At the r2SCAN+D3(BJ) level, P substituting for Te (site 1 of 2) in Hf5S2Se6Te2 (space group P3m1) (1 in 6) shows a ΔE_sub of 1.0 eV.

At the DFT (PBEsol) level, orthorhombic perovskite NaCoF3(001) surface (10.7 Å slab) (remark: not the ground state) shows a net magnetic moment μ of 0.6 μ_B/atom.